Task: estimate the HSE06 result for the H-Ge pair (H$_\text{i}$–Ge$_\text{La}$) in hexagonal lanthanum(III) oxide (charge +1, spin 1/2, about Cs symmetry, nucleus: La with 7 O at 2.34 to 2.68 Å, 3.46 Å from the atom with the most spin, mean of 2 alike) (remark: this charge is never the stable one; the isotropic part lacks core polarization).
Answer: smallest-magnitude principal value of the HFC tensor A(¹³⁹La) 15.6 MHz, lanthanum-139 principal hyperfine constant A$_2$ (second largest in magnitude) 16.0 MHz and largest-magnitude principal value of the ¹³⁹La hyperfine tensor 18.4 MHz